Computed values

DFT (r2SCAN) run on a-InZnO (In:Zn = 2:1), In atom (bonded to 6 O; to 5 O without the defect; 2.83 Å from the defect) at an O vacancy holding one H (charge +1; as H on metal; the missing O was bonded to 4 In; nearest metals In at 1.9 Å, In at 2.4 Å, In at 2.4 Å, In at 2.8 Å and Zn at 3.5 Å) (remark: such values missed their lab check, which had only other elements; a learned potential made the glass) finished: ¹¹⁵In quadrupolar coupling constant C_Q = 377 MHz, η (EFG) = 0.42
r2SCAN+rVV10 run on bare C54-phase TiSi2(001), P atom (bonded to 3 Cl, and to Ti of the surface) of intact adsorbed PCl3, areal coverage of 0.64 per square nanometer (remark: the thin slab distorts; the surface is metastable, as it has a lower form; at best metastable, as a reacted form is lower) finished: smallest bonded P–Cl distance = 2.07 Å, distance from P to its farthest bonded Cl neighbor = 2.09 Å, length of the P-Ti bond to the substrate = 2.45 Å, height above the topmost non-hydrogen atom of the adsorbate-free surface = 2.4 Å
optB88-vdW//rev-vdW-DF2 run on the reaction Ir(CH2CHCHCH2)(Cp)* → Ir(CH2CHCHCH2)* + (Cp)* on Ir(111) precovered with 5.6 CO per nm², 1.61 nm² cell (remark: the same calculation in rev-vdW-DF2 missed its lab check on clean surfaces' barriers; the saddle is mainly another motion than the bond's breaking) finished: activation energy from the adsorbed reactant = 1.10 eV
DFT (r2SCAN) run on a-InGaZnO4 cooled at a rate of 3 × 10¹² K/s, Ga atom (bonded to 4 O; 3.69 Å from the defect) at an O vacancy with one H 2.2 Å away (charge -1; as H on metal; the missing O was bonded to 2 Ga and 1 Zn; the metals nearest to the vacant site are Ga at 1.6 Å, Ga at 1.6 Å, Zn at 2.1 Å, Ga at 3.2 Å and Zn at 3.4 Å) (remark: such values missed their lab check; a learned potential made the glass; metals trap two of the electrons, and in HSE06 such forms are almost never as stable as charge +1) finished: nuclear quadrupole coupling constant C_Q of ⁷¹Ga = -20.4 MHz, η (EFG) = 0.67
HSE06 on r2SCAN+rVV10 geometries run on free-standing (011) slab of polar orthorhombic (Pca21) HfO2 with 8 cation layers, c is the polar axis, O adatoms bound as peroxide, 1 per 37 Å² on each surface (remark: not checked against measurements; includes the effect of the field from its faces' net charge; the bare film is only metastable; it may have no barrier to the lower form; only metastable) finished: adsorption energy per O atom as peroxide, relative to the bare film and O2 (negative if favorable) = 0.256 eV
B3LYP-D4/C-PCM run on second intermediate of the Si(OSiH3)(OH)2–OSiH3 cluster (modelling SiO2) during hydrolytic cleavage of its Si–O bond in water, 6 further explicit waters, in pure water, associative path; at this point: adduct finished: d(Si–O) for the bond to the leaving group = 1.959 Å
ωB97M-V/SMD//B3LYP-D4 run on second saddle point for aqueous scission of the Si-N bond in Si(NH2)2(OH)-N(SiH3)2 by OH⁻ in the presence of N(CH3)4⁺ (silicon nitride cluster model), 3 further explicit waters, etchant at 1 mol/L, its parts already together, associative path; at this point: Si-N breaks and H transfer finished: bond order (Wiberg) of the Si–N linkage to the departing fragment = 0.23, IAO partial charge of the central Si = 1.78 e, net atomic charge of the leaving N from IAO population analysis = -1.36 e
r2SCAN+rVV10 run on Ta adatom on Os(0001) finished: distance to the closest Os atom at the transition state for the easiest surface hop = 2.38 Å, height h at the TS of the most favorable hop, above the top atom of the clean surface = 1.88 Å, q_Bader at the saddle point of the easiest hop = 0.95 e, abs(m_s) of the adatom from Hirshfeld partitioning, saddle point of the lowest-barrier hop = 0.00 μB
HSE06 ΔSCF on r2SCAN geometries run on CdTe, Cl–P defect pair (Cl_{Te}–P_{Te}), charge 0, atom: P with 4 Cd at 2.47 to 2.53 Å, part of the defect (remark: such values missed their lab check, which had only other elements) finished: ΔE_B(P 2p) relative to P_Te (q = -1) = 0.36 eV
collision-limit rate theory on PW6B95-D3(BJ)//ωB97X-D3(BJ) run on the gas-phase protolysis IrCl(CO)3 + HN(CH3)2 → Ir(N(CH3)2)(CO)3 + HCl (remark: the same calculation in ωB97M-V missed its lab check on rates; no saddle was found, and the real rate may be far lower) finished: log10 of an upper limit on the rate constant (cm³ molecule⁻¹ s⁻¹) at 100 °C in the high-pressure limit = -24.3, log10 of an upper limit on the rate constant (cm³ molecule⁻¹ s⁻¹) at 200 °C in the high-pressure limit = -21.5, log10 of an upper limit on the rate constant (cm³ molecule⁻¹ s⁻¹) at 300 °C in the high-pressure limit = -19.6, log10 of an upper limit on the rate constant (cm³ molecule⁻¹ s⁻¹) at 400 °C in the high-pressure limit = -18.2
hybrid DFT (HSE06) run on Si vacancy near the SiO2/4H-SiC(1-100) interface, site coordinated to 4 C in the 4H-SiC layer, at a distance of 5.6 Å from interface 2 (remark: one site in one model) finished: M_tot (spin) for charge state -1 = 3 μB, minimum C–C distance across the vacancy (q = -1) = 3.31 Å, largest Hirshfeld-projected spin on any one atom, an C atom, charge state -1 = 0.49 μB
PBE0-D3(BJ)/SMD//B3LYP-D4 run on aqueous cleavage of the Ge-Ge bond of Ge(OH)-Ge at a corner of a ten-atom cage cut from germanium and capped with H, as on a (111) face (a cluster model of germanium) by F⁻, 3 more waters included explicitly, 1 mol dm⁻³ etchant, proceeds directly with no adduct (remark: this method missed its lab check; no saddle was found, so a constrained structure stands in for it) finished: Gibbs free energy change from the isolated reactants to the first transition state, where the germanium–fluorine bond forms and the germanium–germanium bond breaks, at 25 °C = 120.0 kJ mol⁻¹
r2SCAN+rVV10 run on Hf0.5Zr0.5O2:Al (6.25 cat%) in the monoclinic P21/c phase with compensating V_O on 1.56% of sites, +1% biaxial strain relative to the polar phase's (001) plane, lowest-energy orientation for this phase, one Hf15Zr15Al2O63 SQS cell (remark: not checked against measurements) finished: energy relative to the polar orthorhombic Pca2_1 film = -32.9 meV per formula unit
r2SCAN with a full core hole run on a-InGaO (In:Ga = 1:1), O atom (neighbours Ga at 1.83 Å (which has 4 O), In at 2.08 Å (5 O), In at 2.22 Å (6 O)), defect-free, melt-quenched sample 5, broadened by 1 eV, energy scale aligned to the experimental peak of ZnO (remark: not checked against measurements; a learned potential made the glass) finished: absolute height of the 1st of 4 peaks in the oxygen K-edge absorption spectrum = 1.04 Mb, cross section at the 2nd of 4 maxima in the O K-edge NEXAFS = 0.70 Mb, O K-edge NEXAFS cross section at the 3rd of 4 maxima = 0.73 Mb, O K-edge XAS peak cross-section (peak 4 of 4) = 0.56 Mb
r2SCAN ΔSCF on r2SCAN+rVV10 geometries run on Si(100)-(2×1) with every dimer capped by one OH and one H, the OH groups aligned on one side of the row, Ta atom (bonded to 5 F, and to O of the surface) of intact adsorbed TaF5, areal coverage of 0.85 per square nanometer (remark: its lab check passed, but had no case like this; the surface is metastable, as it has a lower form; its calibration, in a metal, may not carry over; less sure, as electrons probably drifted into a level that the hole pulls down; less sure for a transition metal in a compound) finished: binding energy E_b of the tantalum 4f7/2 level with respect to the vacuum level of the surface without adsorbates (calibrated to one measured line) = 32.22 eV
r2SCAN+rVV10//rev-vdW-DF2 run on elementary step CH3CH(CH3)OH* → CH3CH(CH2)OH* + H* on PF3-covered Mo(110) with 3.6 preadsorbed PF3 per nm², 1.12 nm² surface supercell (remark: the same calculation in rev-vdW-DF2 missed its lab check on clean surfaces' barriers; any barrier to entering the layer is left out) finished: E_a,app (from the gas-phase reactant) = -0.92 eV